DFT results

Within r2SCAN, Cu incorporated on the Zn sublattice (Cu_Zn) (4-fold site) in Co₃Zn₂O₈ [P6₃mc] (1 in every 4 substituted) is found to have a net spin moment of the cell of 6.999 μB and a largest spin moment on one atom of 0.685 μB.

A two-dimensional crystal of YCI [C2/m] (thickness 1 layer) was studied in vdW-DF-cx (remark: doubtful: it includes the strain energy of another functional's geometry), where its energy of formation equals -1.08 eV/atom.